Within r2SCAN, Ru2TiNiAl4 [P4mm] is found to have an enthalpy of formation of -0.6 eV/atom.
Within r2SCAN, K4Pt2Te3Se [Cm] (-0.8% biaxial strain in the (100) plane) is found to have a V/N of 31 A^3/atom.
SrZrIrAl [F-43m] was studied in MACE-MPA-0 (machine-learned potential) (remark: without LO-TO splitting), where its maximum zone-center phonon frequency (no LO-TO splitting) equals 258 cm-1.
Within r2SCAN, AgCdCO3H [P-6m2] is found to have an effective mass of electrons of 0.38 m_0.
Within PBEsol+D3, C7H5Br2NO2 [P-1] (at 2 GPa) is found to have a calculated Eg^dir of 2.691 eV.
AuAlSnSe4 [P1] was studied in TASK (remark: doubtful: so small a gap may close between the k-points), where its optical absorption threshold at 10 per micron equals 0.310 eV, its 589 nm reflectivity equals 27.50 %, its index of refraction n for 589 nm light equals 3.012, its optical extinction coefficient at a wavelength of 589 nm equals 0.723, its index of refraction n for 193 nm light equals 2.148 and its optical extinction coefficient at a wavelength of 193 nm equals 1.573.
Ca3Mg2Cu2P4 [P-3m1] was studied in PBEsol (remark: without LO-TO splitting), where its maximum zone-center phonon frequency (no LO-TO splitting) equals 363 cm-1.
Within WC, Co3N [P6322] (no spin) is found to have a density of states N(E) averaged over approximately EF ± 0.2 eV of 1.676 states/eV per atom.
Within r2SCAN, TiCuPd [P6/mmm] is found to have a calculated density of 8.355 g/cm^3, a mean nearest-neighbour distance of 2.518 Å, a lattice parameter along the a axis of 4.372 Å, a c-axis lattice parameter of 10.46 Å and an average distance from the Pd site to its 11 nearest neighbors of 2.744 Å.
V4InAlC2 [P-6m2] (at 3 GPa) was studied in SCAN, where its density of states N(E) averaged over approximately EF ± 0.2 eV equals 0.598 states/eV per atom.
Within PBEsol, Zn4TeSSe2 [Cm] (+2.4% uniaxial strain along [010]) is found to have a strain-induced change in total energy of 2.696 meV/atom and a uniaxial stress σ (positive in tension) of 1.789 GPa.
Within HSE06, Mn2Pd4InBi [R-3m] is found to have a calculated electronic band gap of 0.0 eV.